Calculated properties

| crystal | case | method | remark | adsorption energy (negative if bound) [eV] |
|---|---|---|---|---|
| Si2H6 adsorbed on Si-terminated IrSi(011) (axes b < a < c) precovered with 4.4 PF3 per nm² | 1.57 nm² cell | rev-vdW-DF2 | this method missed its lab check on clean surfaces | -0.33 |
| CH<sub>3</sub>CH<sub>2</sub>OH adsorbed on Rh(111) with a precoverage of 3.0 CH<sub>2</sub>CHCH<sub>2</sub> nm⁻² | in-plane cell area 1.01 nm² | rev-vdW-DF2 | this method missed its lab check on clean surfaces | -0.60 |